DFT results

Au (Fm-3m) was studied in WC, where its DOS within ~0.2 eV of EF equals 0.294 states/eV per atom and its average vF equals 13.14 10⁵ m/s.

A sheet of SnSSe was studied in PET-MAD-S 1.6 (machine-learned potential), where its formation enthalpy equals -0.44 eV per atom.